Calculated properties

DD-r2SCAN run on diamond cubic Si (Fd-3m), Ga on Si's site next to interstitial C, net spin 1 μB at charge 0 and 0 μB at charge -1, in a metastable form at charge -1 (remark: such values missed their lab check) finished: Franck–Condon shift d_FC in charge state 0, from the geometry of charge state -1 = 0.08 eV, Huang–Rhys factor in charge state 0, starting from the geometry of charge state -1 = 2.3, energy of the effective phonon mode at charge 0, 1D configuration coordinate for the 0/-1 transition = 34 meV, Franck–Condon shift d_FC in charge state -1, from the geometry of charge state 0 = 0.07 eV, Huang–Rhys factor in charge state -1, starting from the geometry of charge state 0 = 2.1, energy of the effective phonon mode at charge -1, 1D configuration coordinate for the 0/-1 transition = 35 meV
hybrid DFT (HSE06) run on monoclinic HfO₂, Rh at the Hf position (Rh_Hf), net spin 0 μB at charge -3 and 1 μB at charge -4, in a metastable form at charge -3 (remark: a lower electronic state was found; one charge is never the lowest (negative U); such values missed their lab check) finished: Franck–Condon shift d_FC in charge state -3, from the geometry of charge state -4 = 1.39 eV, Huang–Rhys factor in charge state -3, starting from the geometry of charge state -4 = 39, energy of the effective phonon mode at charge -3, 1D configuration coordinate for the -3/-4 transition = 31 meV, Franck–Condon shift d_FC in charge state -4, from the geometry of charge state -3 = 1.50 eV, Huang–Rhys factor in charge state -4, starting from the geometry of charge state -3 = 51, energy of the effective phonon mode at charge -4, 1D configuration coordinate for the -3/-4 transition = 26 meV
DFT (r2SCAN) run on beta-Si₃N₄, interstitial Rh atom (Rhᵢ), net spin 1 μB at charge -2 and 0 μB at charge -3 (remark: one charge is never the lowest (negative U); the same atoms are lower as another defect; such values missed their lab check) finished: Franck–Condon shift d_FC in charge state -2, from the geometry of charge state -3 = 0.87 eV, Huang–Rhys factor in charge state -2, starting from the geometry of charge state -3 = 19, energy of the effective phonon mode at charge -2, 1D configuration coordinate for the -2/-3 transition = 38 meV, Franck–Condon shift d_FC in charge state -3, from the geometry of charge state -2 = 1.25 eV, Huang–Rhys factor in charge state -3, starting from the geometry of charge state -2 = 18, energy of the effective phonon mode at charge -3, 1D configuration coordinate for the -2/-3 transition = 62 meV
DD-r2SCAN run on quartz (SiO₂) (P3₂21), Br at the O position (Br_O), net spin 1 μB at charge 0 and 0 μB at charge -1 (remark: such values missed their lab check) finished: Franck–Condon shift d_FC in charge state 0, from the geometry of charge state -1 = 2.85 eV, Huang–Rhys factor in charge state 0, starting from the geometry of charge state -1 = 120, energy of the effective phonon mode at charge 0, 1D configuration coordinate for the 0/-1 transition = 21 meV, Franck–Condon shift d_FC in charge state -1, from the geometry of charge state 0 = 1.95 eV, Huang–Rhys factor in charge state -1, starting from the geometry of charge state 0 = 67, energy of the effective phonon mode at charge -1, 1D configuration coordinate for the 0/-1 transition = 25 meV